Calculated properties

N on O's site in BaZn2Si2O7 (Cmcm) (site 8g at 0.19 0.97 0.25) was studied in HSE, where its (+/0) defect level above the top of the valence band equals 0.39 eV, its (+/0) defect level below the bottom of the conduction band equals 4.88 eV, its (0/-) defect level above the top of the valence band equals 2.38 eV and its (0/-) defect level below the bottom of the conduction band equals 2.89 eV. The (101) surface of Al2TeO6 (P42/mnm) (ending in O over Al, O, O and Te, from the bulk band edges) was studied in r²SCAN, where its CBM depth below vacuum equals 4.31 eV.